Q: What does r2SCAN give for Ni6TaTi [P-6m2]?
A: The absorption of a small sphere in water (400 to 700 nm) is 7.6 μm²/μm³ and the absorption of a small sphere in water (700 to 1350 nm) is 2.3 μm²/μm³.

Task: estimate the r2SCAN result for Pd5CoAs [P4/mmm].
Answer: absorption of a small sphere in water (400 to 700 nm) 14 μm²/μm³ and absorption of a small sphere in water (700 to 1350 nm) 4.0 μm²/μm³

Task: estimate the r2SCAN result for Zn6NbHf [P4/mmm].
Answer: absorption of a small sphere in water (400 to 700 nm) 16 μm²/μm³ and absorption of a small sphere in water (700 to 1350 nm) 6.7 μm²/μm³

Task: estimate the r2SCAN result for In4Rh3Ru [P4/mmm].
Answer: absorption of a small sphere in water (400 to 700 nm) 18 μm²/μm³ and absorption of a small sphere in water (700 to 1350 nm) 6.5 μm²/μm³

Q: What does r²SCAN+rVV10 give for LaCa6Te8 [Fm-3m]?
A: The absorption of a small sphere in water (400 to 700 nm) is 2.3 μm²/μm³ and the absorption of a small sphere in water (700 to 1350 nm) is 3.8 μm²/μm³.

Q: What does r2SCAN give for Ti2Zr2SbAs [I4mm]?
A: The absorption of a small sphere in water (400 to 700 nm) is 17 μm²/μm³ and the absorption of a small sphere in water (700 to 1350 nm) is 5.5 μm²/μm³.

Q: What does r2SCAN give for Sn2AuNiLa [P4/nmm]?
A: The absorption of a small sphere in water (400 to 700 nm) is 17 μm²/μm³ and the absorption of a small sphere in water (700 to 1350 nm) is 7.1 μm²/μm³.

Task: estimate the r2SCAN result for CuPt2Ti [Pmmn].
Answer: absorption of a small sphere in water (400 to 700 nm) 10 μm²/μm³ and absorption of a small sphere in water (700 to 1350 nm) 3.8 μm²/μm³

Task: estimate the r2SCAN result for LiFe6Ge4 [R-3m].
Answer: absorption of a small sphere in water (400 to 700 nm) 13 μm²/μm³ and absorption of a small sphere in water (700 to 1350 nm) 4.4 μm²/μm³

Task: estimate the r²SCAN+rVV10 result for Ba2SiS [Cmcm].
Answer: absorption of a small sphere in water (400 to 700 nm) 13 μm²/μm³ and absorption of a small sphere in water (700 to 1350 nm) 5.9 μm²/μm³

Q: What does r²SCAN+rVV10 give for Hf3ScTe8 [R-3m]?
A: The absorption of a small sphere in water (400 to 700 nm) is 21 μm²/μm³ and the absorption of a small sphere in water (700 to 1350 nm) is 3.0 μm²/μm³.

Task: estimate the r2SCAN result for Al3CuRh2Zr3 [P-62m].
Answer: absorption of a small sphere in water (400 to 700 nm) 13 μm²/μm³ and absorption of a small sphere in water (700 to 1350 nm) 3.5 μm²/μm³

Task: estimate the r2SCAN result for Am2ON [R-3m].
Answer: absorption of a small sphere in water (400 to 700 nm) 18 μm²/μm³ and absorption of a small sphere in water (700 to 1350 nm) 11 μm²/μm³

Task: estimate the r²SCAN+rVV10 result for In3Te [R-3m].
Answer: absorption of a small sphere in water (400 to 700 nm) 11 μm²/μm³ and absorption of a small sphere in water (700 to 1350 nm) 3.6 μm²/μm³

Task: estimate the r2SCAN result for Cu2Si [Cmmm].
Answer: absorption of a small sphere in water (400 to 700 nm) 16 μm²/μm³ and absorption of a small sphere in water (700 to 1350 nm) 3.0 μm²/μm³

Q: What does r2SCAN give for AlInPt [Pnma]?
A: The absorption of a small sphere in water (400 to 700 nm) is 16 μm²/μm³ and the absorption of a small sphere in water (700 to 1350 nm) is 4.7 μm²/μm³.

Task: estimate the r2SCAN result for Sr3Cu4Zn7 [C2/m].
Answer: absorption of a small sphere in water (400 to 700 nm) 29 μm²/μm³ and absorption of a small sphere in water (700 to 1350 nm) 4.8 μm²/μm³

Task: estimate the r2SCAN result for W3V2Ti2 [R-3m].
Answer: absorption of a small sphere in water (400 to 700 nm) 12 μm²/μm³ and absorption of a small sphere in water (700 to 1350 nm) 4.8 μm²/μm³

Q: What does r2SCAN give for Al16Co3Hf4 [P4/mmm]?
A: The absorption of a small sphere in water (400 to 700 nm) is 13 μm²/μm³ and the absorption of a small sphere in water (700 to 1350 nm) is 4.3 μm²/μm³.

Task: estimate the r2SCAN result for L12 PtPd3.
Answer: absorption of a small sphere in water (400 to 700 nm) 13 μm²/μm³ and absorption of a small sphere in water (700 to 1350 nm) 2.5 μm²/μm³

Task: estimate the r2SCAN result for HfZr2NiAg2Al3 [Amm2].
Answer: absorption of a small sphere in water (400 to 700 nm) 15 μm²/μm³ and absorption of a small sphere in water (700 to 1350 nm) 5.2 μm²/μm³

Q: What does r2SCAN give for GaYLaSi [Amm2]?
A: The absorption of a small sphere in water (400 to 700 nm) is 13 μm²/μm³ and the absorption of a small sphere in water (700 to 1350 nm) is 5.5 μm²/μm³.

Task: estimate the r2SCAN result for AgSb2As [P4mm].
Answer: absorption of a small sphere in water (400 to 700 nm) 8.2 μm²/μm³ and absorption of a small sphere in water (700 to 1350 nm) 2.0 μm²/μm³

Q: What does r2SCAN give for InRh5Mg6 [Immm]?
A: The absorption of a small sphere in water (400 to 700 nm) is 24 μm²/μm³ and the absorption of a small sphere in water (700 to 1350 nm) is 4.5 μm²/μm³.